monoclinic hafnium dioxide, N_O-Sc_Hf pair, charge -1, spin 1/2, on the O site with 4 Hf at a mean 2.20 Å, about C1 symmetry, nucleus: Sc with 6 O at 2.02 to 2.24 Å and 1 N at 2.53 Å, part of the defect, 2.53 Å from the atom with the most spin
functional: DD-PBE0 on HSE06 geometries
remark: not checked against measurements; this charge is never the stable one
nuclear quadrupole coupling constant of ⁴⁵Sc: -12.1 MHz